Relaxed structures from a DFT study of interstitial Li at the As core of the Lomer edge dislocation in GaAs (F-43m)

They can include metastable forms and reference structures, such as a clean host or a free molecule. Learned potentials proposed many of the starting structures, and made any amorphous part.

The defect in the dipole's cell (As280Ga280Li, charge -1), relaxed in r2SCAN:
561
Lattice="19.9079 -20.1493 -2.0116 19.9108 20.1493 1.9971 0 0 16.0337" pbc="T T T"
Ga 19.975 -17.988 -0.006
As 22.067 -16.555 -0.006
As 18.136 -16.452 0.012
Ga 24.437 -12.283 -0.009
Ga 20.452 -12.237 -0.005
Ga 16.548 -12.144 -0.007
Ga 12.633 -11.981 -0.008
As 26.514 -10.887 -0.01
As 18.534 -10.753 -0.006
As 22.463 -10.804 -0.008
As 10.617 -10.674 -0.005
As 14.64 -10.678 -0.006
Ga 8.631 -6.674 -0.004
Ga 12.598 -6.674 -0.006
Ga 16.499 -6.564 -0.006
Ga 20.371 -6.475 -0.008
Ga 24.386 -6.465 -0.01
Ga 28.468 -6.395 -0.011
Ga 32.568 -6.393 -0.012
As 10.614 -5.362 -0.005
As 6.725 -5.223 -0.004
As 14.504 -5.224 -0.005
As 18.356 -5.037 -0.008
As 22.32 -5.028 -0.009
As 26.359 -4.974 -0.01
As 34.676 -4.979 -0.012
As 30.511 -4.892 -0.011
Ga 31.158 -1.308 -0.011
Ga 9.404 -1.239 -0.005
Ga 11.837 -1.241 -0.004
Ga 5.566 -0.821 -0.002
Ga 15.68 -0.821 -0.007
Ga 1.571 -0.734 -0.001
Ga 19.695 -0.741 -0.008
Ga 23.741 -0.685 -0.009
Li 33.776 -0.738 -0.011
Ga 27.917 -0.634 -0.011
Ga 37.349 -0.609 -0.014
As 19.549 -19.398 1.991
Ga 18.319 -15.065 2.015
Ga 22.267 -15.136 1.999
As 20.35 -13.65 2.006
As 24.354 -13.735 1.996
As 16.477 -13.519 1.999
Ga 18.532 -9.36 1.998
Ga 22.461 -9.361 1.997
Ga 26.501 -9.4 1.996
Ga 10.616 -9.332 1.999
Ga 14.627 -9.333 1.998
As 8.606 -8.017 2.001
As 12.624 -8.016 1.999
As 16.579 -7.932 1.998
As 20.472 -7.898 1.997
As 24.468 -7.927 1.995
As 28.506 -7.889 1.997
Ga 10.614 -4.03 2
Ga 6.842 -3.862 2.001
Ga 14.387 -3.863 1.999
Ga 18.161 -3.624 1.996
Ga 22.131 -3.594 1.994
Ga 26.216 -3.516 1.998
Ga 34.793 -3.52 1.999
Ga 30.524 -3.413 2.029
As 8.791 -2.512 1.999
As 12.44 -2.515 2.001
As 5.118 -2.213 2.001
As 16.11 -2.214 1.997
As 20.048 -2.147 1.996
As 24.055 -2.115 1.992
As 32.755 -2.081 2.022
As 36.972 -2.092 1.965
As 28.221 -2.046 2.015
Ga 8.191 1.91 2.002
Ga 13.052 1.909 1.998
Ga 4.069 2.103 2.005
Ga 17.182 2.098 1.997
Ga 21.195 2.147 1.995
Ga 25.132 2.203 1.982
Ga 36.022 2.272 1.977
Ga 32.279 2.633 1.96
Ga 28.787 2.71 2.013
As 10.622 3.106 2.001
As 6.253 3.47 2.002
As 14.995 3.465 1.998
As 19.099 3.584 1.997
As 23.071 3.639 1.996
As 26.76 3.946 2.002
As 34.293 3.921 1.993
As 30.559 4.261 1.991
Ga 8.604 7.716 2.001
Ga 12.636 7.716 2
Ga 16.712 7.864 1.998
Ga 20.703 7.901 1.997
Ga 24.596 8.01 1.995
Ga 28.515 8.167 1.992
As 10.619 9.238 2
As 14.632 9.261 1.999
As 18.689 9.336 1.998
As 22.609 9.399 1.995
As 26.507 9.469 1.994
Ga 24.64 13.587 1.994
Ga 16.75 13.687 1.999
Ga 20.764 13.68 1.997
As 18.812 15.127 1.997
As 22.782 15.113 1.996
Ga 19.943 -18.002 3.997
As 22.042 -16.564 3.999
As 18.072 -16.506 3.999
Ga 24.435 -12.284 4.001
Ga 20.45 -12.237 4.008
Ga 16.544 -12.142 4.001
Ga 12.632 -11.977 4.005
As 26.512 -10.89 4
As 18.532 -10.752 4.003
As 22.462 -10.804 4.003
As 10.616 -10.672 4.005
As 14.639 -10.675 4.004
Ga 8.631 -6.674 4.005
Ga 12.598 -6.674 4.003
Ga 16.499 -6.563 4.002
Ga 20.37 -6.474 4
Ga 24.381 -6.468 4
Ga 28.459 -6.404 4.013
Ga 32.576 -6.393 4.004
As 10.614 -5.362 4.004
As 6.726 -5.223 4.005
As 14.504 -5.224 4.003
As 18.356 -5.036 4
As 22.32 -5.027 3.999
As 26.357 -4.982 3.999
As 34.689 -4.987 4
As 30.502 -4.908 4.023
Ga 9.398 -1.238 4.004
Ga 11.833 -1.239 4.004
Ga 5.55 -0.822 4.005
Ga 15.679 -0.822 4.002
Ga 1.532 -0.738 4.003
Ga 19.695 -0.742 4.001
Ga 23.733 -0.698 3.998
Ga 33.204 -0.653 3.98
Ga 37.301 -0.69 3.982
Ga 27.814 -0.625 3.998
As 7.75 0.529 4.005
As 13.482 0.528 4.002
As 3.676 0.697 4.006
As 17.556 0.694 4
As 21.588 0.745 3.999
As 25.622 0.823 3.997
As 35.425 0.842 3.962
As 29.284 1.34 3.995
As 31.773 1.337 3.995
Ga 10.621 4.631 4.005
Ga 6.409 4.911 4.007
Ga 14.834 4.908 4.003
Ga 18.887 5.007 4.001
Ga 22.852 5.054 4
Ga 26.676 5.313 4.004
Ga 34.37 5.3 3.987
Ga 30.539 5.57 3.99
As 8.587 6.211 4.006
As 12.655 6.21 4.004
As 16.797 6.41 4.002
As 20.815 6.477 4.001
As 24.662 6.637 4.002
As 28.525 6.83 3.995
As 32.541 6.842 3.998
Ga 10.617 10.742 4.006
Ga 14.642 10.752 4.005
Ga 18.684 10.784 4.001
Ga 22.608 10.793 4
Ga 26.515 10.815 3.998
As 16.675 12.219 4.002
As 24.564 12.217 3.998
As 12.63 12.262 4.007
As 20.667 12.253 4
Ga 22.974 16.527 4
Ga 18.987 16.572 3.994
As 21.089 18.007 3.996
As 19.546 -19.401 6.005
Ga 18.29 -15.097 6.005
Ga 22.255 -15.142 6.003
As 20.329 -13.669 6.004
As 24.345 -13.741 6.002
As 16.476 -13.517 6.006
Ga 18.53 -9.359 6.006
Ga 22.461 -9.359 6.004
Ga 26.498 -9.405 6.007
Ga 10.614 -9.33 6.008
Ga 14.627 -9.33 6.007
As 8.605 -8.015 6.009
As 12.623 -8.015 6.007
As 16.579 -7.93 6.007
As 20.472 -7.898 6.004
As 24.469 -7.928 6.004
As 28.505 -7.897 6.01
Ga 10.615 -4.03 6.008
Ga 6.842 -3.862 6.009
Ga 14.387 -3.863 6.007
Ga 18.163 -3.624 6.005
Ga 22.136 -3.595 6.003
Ga 26.228 -3.523 6.001
Ga 34.823 -3.524 5.999
Ga 30.53 -3.38 6
As 8.79 -2.512 6.008
As 12.439 -2.513 6.008
As 5.117 -2.214 6.01
As 16.112 -2.214 6.006
As 20.052 -2.148 6.005
As 24.064 -2.118 6.003
As 36.982 -2.112 5.993
As 28.228 -2.027 6.002
As 32.824 -2.029 6.006
Ga 8.181 1.908 6.01
Ga 13.051 1.909 6.007
Ga 4.05 2.098 6.011
Ga 17.183 2.097 6.005
Ga 21.196 2.145 6.004
Ga 25.132 2.206 6.003
Ga 35.918 2.199 5.981
Ga 28.796 2.678 5.998
Ga 32.263 2.676 5.996
As 10.618 3.103 6.008
As 6.24 3.466 6.01
As 14.995 3.464 6.006
As 19.1 3.583 6.005
As 23.07 3.638 6.005
As 26.773 3.933 6.003
As 34.283 3.934 5.998
As 30.53 4.275 5.999
Ga 8.603 7.715 6.011
Ga 12.636 7.714 6.009
Ga 16.712 7.863 6.007
Ga 20.703 7.901 6.004
Ga 24.595 8.012 6.006
Ga 28.515 8.166 5.999
As 10.619 9.236 6.01
As 14.633 9.259 6.008
As 18.689 9.337 6.006
As 22.608 9.4 6.005
As 26.507 9.469 6.002
Ga 24.642 13.586 6.003
Ga 16.761 13.678 6.009
Ga 20.764 13.682 6.002
As 18.814 15.131 6
As 22.783 15.113 6.004
Ga 19.943 -18.003 8.012
As 22.041 -16.564 8.008
As 18.072 -16.506 8.01
Ga 24.431 -12.288 8.005
Ga 20.449 -12.238 8.001
Ga 16.544 -12.142 8.011
Ga 12.632 -11.977 8.01
As 26.509 -10.897 8.005
As 18.532 -10.753 8.009
As 22.46 -10.806 8.003
As 10.616 -10.672 8.012
As 14.639 -10.675 8.009
Ga 8.632 -6.674 8.014
Ga 12.598 -6.674 8.012
Ga 16.499 -6.562 8.011
Ga 20.371 -6.474 8.008
Ga 24.384 -6.468 8.007
Ga 28.469 -6.389 8.006
Ga 32.583 -6.387 8.005
As 10.614 -5.362 8.013
As 6.726 -5.223 8.014
As 14.504 -5.223 8.012
As 18.357 -5.036 8.01
As 22.322 -5.027 8.008
As 26.361 -4.977 8.007
As 34.692 -4.98 8.005
As 30.524 -4.868 8.005
Ga 9.397 -1.238 8.012
Ga 11.832 -1.238 8.013
Ga 5.547 -0.822 8.015
Ga 15.68 -0.822 8.01
Ga 1.53 -0.741 8.016
Ga 19.696 -0.743 8.009
Ga 23.735 -0.7 8.008
Ga 37.31 -0.698 8.003
Ga 27.827 -0.626 8.006
Ga 33.229 -0.628 8.005
As 7.747 0.528 8.014
As 13.482 0.528 8.011
As 3.672 0.695 8.016
As 17.557 0.694 8.009
As 21.59 0.744 8.008
As 25.627 0.818 8.008
As 35.423 0.825 8.003
As 29.285 1.344 8.006
As 31.772 1.343 8.005
Ga 10.618 4.629 8.012
Ga 6.402 4.908 8.014
Ga 14.834 4.907 8.011
Ga 18.888 5.006 8.009
Ga 22.853 5.054 8.008
Ga 26.683 5.305 8.007
Ga 34.373 5.302 8.004
Ga 30.529 5.572 8.005
As 8.583 6.207 8.013
As 12.654 6.207 8.011
As 16.798 6.408 8.01
As 20.815 6.477 8.009
As 24.667 6.632 8.007
As 28.52 6.835 8.006
As 32.537 6.836 8.004
Ga 10.619 10.738 8.015
Ga 14.645 10.748 8.014
Ga 18.688 10.781 8.011
Ga 22.607 10.796 8.007
Ga 26.517 10.814 8.007
As 16.679 12.215 8.013
As 24.565 12.216 8.007
As 12.633 12.259 8.016
As 20.666 12.256 8.008
Ga 22.975 16.527 8.008
Ga 19.001 16.559 8.007
As 21.087 18.004 8.006
As 19.549 -19.398 10.019
Ga 18.319 -15.065 9.995
Ga 22.266 -15.137 10.009
As 20.35 -13.651 10.003
As 24.353 -13.737 10.01
As 16.476 -13.519 10.014
Ga 18.532 -9.36 10.013
Ga 22.459 -9.363 10.009
Ga 26.498 -9.406 10.005
Ga 10.616 -9.332 10.017
Ga 14.627 -9.333 10.015
As 8.606 -8.017 10.018
As 12.624 -8.016 10.016
As 16.579 -7.932 10.014
As 20.472 -7.899 10.012
As 24.467 -7.93 10.009
As 28.504 -7.898 10.001
Ga 10.615 -4.029 10.017
Ga 6.842 -3.862 10.018
Ga 14.387 -3.863 10.016
Ga 18.163 -3.624 10.014
Ga 22.136 -3.596 10.013
Ga 26.228 -3.523 10.012
Ga 34.823 -3.524 10.01
Ga 30.53 -3.38 10.011
As 8.79 -2.512 10.017
As 12.439 -2.513 10.017
As 5.117 -2.214 10.02
As 16.112 -2.214 10.014
As 20.052 -2.148 10.014
As 24.064 -2.118 10.013
As 36.982 -2.112 10.013
As 28.228 -2.027 10.011
As 32.823 -2.029 10.003
Ga 8.181 1.908 10.018
Ga 13.051 1.909 10.015
Ga 4.05 2.098 10.02
Ga 17.183 2.097 10.013
Ga 21.196 2.145 10.013
Ga 25.132 2.206 10.013
Ga 35.918 2.199 10.024
Ga 28.796 2.678 10.014
Ga 32.263 2.676 10.013
As 10.618 3.103 10.016
As 6.24 3.466 10.018
As 14.995 3.464 10.015
As 19.101 3.583 10.014
As 23.07 3.638 10.013
As 26.773 3.933 10.01
As 34.283 3.934 10.01
As 30.53 4.275 10.011
Ga 8.603 7.711 10.016
Ga 12.637 7.711 10.016
Ga 16.714 7.861 10.015
Ga 20.704 7.899 10.013
Ga 24.594 8.013 10.009
Ga 28.515 8.166 10.013
As 10.619 9.232 10.016
As 14.635 9.256 10.015
As 18.691 9.334 10.015
As 22.608 9.401 10.011
As 26.507 9.469 10.012
Ga 24.642 13.587 10.011
Ga 16.762 13.679 10.016
Ga 20.767 13.679 10.014
As 18.818 15.127 10.014
As 22.784 15.113 10.013
Ga 19.974 -17.988 12.016
As 22.066 -16.555 12.014
As 18.136 -16.452 11.998
Ga 24.436 -12.284 12.014
Ga 20.452 -12.237 12.014
Ga 16.548 -12.144 12.019
Ga 12.633 -11.981 12.022
As 26.514 -10.889 12.013
As 18.534 -10.753 12.018
As 22.463 -10.804 12.014
As 10.618 -10.674 12.021
As 14.64 -10.678 12.019
Ga 8.632 -6.675 12.022
Ga 12.598 -6.675 12.02
Ga 16.499 -6.564 12.019
Ga 20.37 -6.475 12.017
Ga 24.381 -6.47 12.013
Ga 28.459 -6.405 11.999
Ga 32.576 -6.393 12.006
As 10.614 -5.362 12.021
As 6.726 -5.223 12.021
As 14.504 -5.224 12.02
As 18.356 -5.037 12.018
As 22.32 -5.027 12.017
As 26.356 -4.983 12.014
As 34.689 -4.987 12.009
As 30.501 -4.909 11.988
Ga 9.398 -1.238 12.021
Ga 11.833 -1.238 12.021
Ga 5.55 -0.822 12.024
Ga 15.68 -0.822 12.019
Ga 1.532 -0.738 12.028
Ga 19.695 -0.742 12.018
Ga 23.733 -0.698 12.018
Ga 33.204 -0.653 12.029
Ga 37.301 -0.69 12.024
Ga 27.814 -0.625 12.015
As 7.75 0.529 12.023
As 13.482 0.528 12.019
As 3.676 0.697 12.026
As 17.556 0.694 12.018
As 21.588 0.745 12.018
As 25.622 0.823 12.019
As 35.426 0.841 12.043
As 29.284 1.34 12.017
As 31.773 1.337 12.015
Ga 10.621 4.63 12.02
Ga 6.408 4.91 12.021
Ga 14.835 4.907 12.019
Ga 18.887 5.007 12.018
Ga 22.853 5.053 12.018
Ga 26.676 5.314 12.009
Ga 34.37 5.3 12.021
Ga 30.539 5.57 12.02
As 8.587 6.209 12.021
As 12.655 6.208 12.02
As 16.798 6.408 12.019
As 20.815 6.476 12.018
As 24.662 6.638 12.012
As 28.525 6.83 12.017
As 32.541 6.841 12.011
Ga 10.618 10.737 12.018
Ga 14.645 10.748 12.018
Ga 18.688 10.781 12.018
Ga 22.608 10.794 12.017
Ga 26.515 10.815 12.016
As 16.679 12.215 12.018
As 24.564 12.217 12.016
As 12.633 12.259 12.016
As 20.667 12.255 12.019
Ga 22.975 16.527 12.018
Ga 19 16.559 12.021
As 21.087 18.004 12.019
As 19.612 -19.384 14.022
Ga 18.32 -15.066 14.022
Ga 22.271 -15.134 14.021
As 20.352 -13.651 14.021
As 24.357 -13.734 14.02
As 16.478 -13.519 14.023
Ga 18.533 -9.36 14.022
Ga 22.461 -9.361 14.02
Ga 26.501 -9.4 14.018
Ga 10.616 -9.332 14.025
Ga 14.628 -9.334 14.023
As 8.606 -8.016 14.026
As 12.625 -8.017 14.024
As 16.58 -7.933 14.023
As 20.473 -7.899 14.021
As 24.469 -7.928 14.02
As 28.506 -7.889 14.015
Ga 10.615 -4.03 14.025
Ga 6.842 -3.862 14.025
Ga 14.388 -3.864 14.024
Ga 18.161 -3.624 14.022
Ga 22.131 -3.594 14.022
Ga 26.215 -3.517 14.014
Ga 34.792 -3.52 14.011
Ga 30.523 -3.414 13.981
As 8.791 -2.512 14.025
As 12.44 -2.515 14.024
As 5.118 -2.213 14.029
As 16.111 -2.214 14.023
As 20.048 -2.148 14.022
As 24.054 -2.115 14.023
As 32.754 -2.08 13.988
As 36.972 -2.092 14.04
As 28.22 -2.046 13.998
Ga 8.191 1.91 14.026
Ga 13.052 1.909 14.024
Ga 4.069 2.103 14.027
Ga 17.182 2.098 14.022
Ga 21.195 2.147 14.022
Ga 25.132 2.203 14.035
Ga 36.022 2.271 14.028
Ga 32.279 2.633 14.05
Ga 28.787 2.71 13.999
As 10.622 3.105 14.025
As 6.253 3.47 14.026
As 14.995 3.465 14.024
As 19.1 3.584 14.022
As 23.071 3.638 14.022
As 26.76 3.946 14.011
As 34.293 3.921 14.015
As 30.559 4.261 14.02
Ga 8.604 7.715 14.024
Ga 12.637 7.714 14.024
Ga 16.713 7.863 14.023
Ga 20.703 7.901 14.022
Ga 24.596 8.01 14.02
Ga 28.515 8.167 14.02
As 10.619 9.236 14.024
As 14.633 9.259 14.023
As 18.689 9.336 14.024
As 22.609 9.399 14.02
As 26.507 9.469 14.02
Ga 24.642 13.587 14.02
Ga 16.761 13.678 14.022
Ga 20.765 13.681 14.024
As 18.815 15.131 14.028
As 22.783 15.113 14.021
As 7.761 0.53 16.031
As 13.483 0.528 16.028
As 3.703 0.702 16.033
As 17.556 0.694 16.026
As 21.588 0.746 16.025
As 25.644 0.813 16.025
As 35.562 0.986 16.019
As 31.764 1.246 16.022
As 29.267 1.419 16.022
Ga 10.622 4.631 16.029
Ga 6.411 4.912 16.031
Ga 14.834 4.908 16.028
Ga 18.887 5.008 16.026
Ga 22.852 5.054 16.026
Ga 26.682 5.309 16.023
Ga 34.376 5.292 16.021
Ga 30.535 5.565 16.022
As 8.589 6.212 16.03
As 12.656 6.21 16.029
As 16.798 6.41 16.028
As 20.815 6.477 16.026
As 24.665 6.634 16.024
As 28.526 6.831 16.023
As 32.542 6.833 16.021
Ga 10.617 10.741 16.028
Ga 14.642 10.751 16.027
Ga 18.684 10.784 16.028
Ga 22.608 10.793 16.025
Ga 26.515 10.815 16.024
As 16.675 12.219 16.029
As 24.563 12.217 16.024
As 12.63 12.262 16.026
As 20.667 12.253 16.027
Ga 22.974 16.527 16.025
Ga 18.987 16.572 16.034
As 21.088 18.007 16.03
